Simulation summary

[r2SCAN] Fe4Ti3Si [Im-3m], at 15 GPa: DOS near EF (about ±0.2 eV) = 0.105 states/eV per atom
[r2SCAN+D3(BJ)] TaSn3SSe7 [P3m1]: mean atomic volume = 25 Å^3/atom
[SevenNet-0 (machine-learned potential)] orthorhombic PbSnZn2As4 [Ama2, #40]: mean atomic volume = 27 Å^3/atom
[HSE06] monoclinic CdBe2Se3 [Cc, #9], using the Be2ZnSe3 cell parameters: average nearest-neighbor distance = 2.238 angstrom, Cd-site bond length averaged over the 4 nearest neighbours = 2.566 angstrom